First-principles data

When CdS<sub>4</sub>Zn<sub>3</sub> (P3m1) (+2.4% [0001] uniaxial strain) is calculated with MACE-MPA-0 (machine-learned potential), the atomic volume is 21.9 Å³/atom. When GeSi3O8 (Cmmm) (-1.5% biaxial strain in the (001) plane) is calculated with DFT (PBEsol), the length of lattice vector a is 5.894 Å, the lattice constant b is 5.943 Å, the c lattice constant is 5.522 Å, the crystallographic density D<sub>x</sub> is 4.891 g/cc, the average nearest-neighbor distance ⟨d<sub>NN</sub>⟩ is 1.782 Å and the min. Si–1NN distance is 1.766 Å. When Ge<sub>2</sub>Ni<sub>3</sub>PdSi<sub>2</sub> (Pm) is calculated with MS2, the atomic volume is 13.2 Å³/atom. We ran DFT (PBEsol) on GeO<sub>4</sub>Sn (R-3m) and found that its atomic volume is 24.6 Å³/atom.